Simulation summary

1. NaEuHgSb (F-43m): r2SCAN+rVV10 enthalpy of formation -0.78 eV atom⁻¹
2. Na₃Mn₂USe₆ (C2/m): r2SCAN meta-GGA enthalpy of formation -1.29 eV atom⁻¹
3. LaCuZnAl2 (Imm2): r2SCAN meta-GGA enthalpy of formation -0.42 eV atom⁻¹
4. Nb₂PdSn (P2₁/m): r2SCAN meta-GGA enthalpy of formation -0.29 eV atom⁻¹
5. Ca3SbP (C2/m): r2SCAN+rVV10 enthalpy of formation -1.24 eV atom⁻¹
6. La2AgGaTe5 (Cmc21): r2SCAN+rVV10 enthalpy of formation -1.14 eV atom⁻¹
7. BaMgGa₃ (Cmcm): r2SCAN meta-GGA enthalpy of formation -0.36 eV atom⁻¹
8. Cu₆NbO₈ (F222): r2SCAN+U enthalpy of formation -1.16 eV atom⁻¹
9. La₃Pd₇Ge₂ (I4/mmm): r2SCAN meta-GGA enthalpy of formation -0.80 eV atom⁻¹
10. La₂Cu₄AuGa₃ (P-4m2): r2SCAN meta-GGA enthalpy of formation -0.45 eV atom⁻¹
11. V₄OF₁₁ (P1): r2SCAN+U enthalpy of formation -3.12 eV atom⁻¹
12. SrAlSn (P-6m2): r2SCAN meta-GGA enthalpy of formation -0.51 eV atom⁻¹